Formula	System	Functional	Remark	log10(rate on TiC(100) / rate on SiO2) at 250 °C
uncovered TiC(100) compared with amorphous SiO2 having an OH density of 4.1 nm⁻²	initial uptake of MoCl5 after the inhibitor (dimethylamino)trimethylsilane (100 Pa; a layer with a one-molecule gap in each cell wherever it stays), precursor gas at 10 Pa	transition-state theory on rev-vdW-DF2//r2SCAN+rVV10 (no better than guessing on published processes)	this method missed its lab check on sticking probabilities; first steps on ideal surfaces, not a film's selectivity; one patch of a glass that a learned potential made; the slab has a lower form; this approach missed its lab check on selectivity	8.4